First-principles data

[r2SCAN+rVV10] one Ne atom on free-standing pristine monolayer 1T-PtSe2, activated complex for permeation (remark: bonds of the sheet break open): highest harmonic vibrational frequency of the guest (sheet fixed) = 428 cm⁻¹, 2nd highest harmonic normal-mode frequency of the guest with all host atoms fixed = 174 cm⁻¹
[r2SCAN+rVV10] one Ar atom on free-standing monolayer h-BN with a triangular nine-atom hole (six B and three N) whose 9 rim atoms each carry one H, activated complex for permeation (remark: within the noise): 2nd highest harmonic normal-mode frequency of the guest with all host atoms fixed = 94 cm⁻¹, real wavenumber along the path with the sheet held still = 44 cm-1